{"formula": "HfC", "sg": "Fm-3m, no. 225", "case": "silicon substitutional on hafnium (Si_Hf), chemical-potential range limited by precipitation of the pure elements or by vacancies forming spontaneously, without other compounds as competing phases", "xc": "optB86b-vdW on r2SCAN geometries", "remark": "not checked against measurements", "solution energy of Si under Hf-rich conditions, relative to bulk Si [eV]": 4.88, "solution energy of Si under C-rich conditions, relative to bulk Si [eV]": 3.46}